Formula & Case & Theory & Remark & in-plane IR intensity per cell (x + y) [km/mol] \\
\hline
bare AlN(10-10) & band of the rock of CH3 bonded to Si (the 3rd highest in wavenumber of 3 such; one mode per cell) at the reacting site after the step SiMe3(NMe2) → SiMe3* + NMe2*, supercell cross-section 0.9 nm² & DFT-PBEsol & not checked against measurements; the product may have lower forms; rough, from few k-points & 73 \\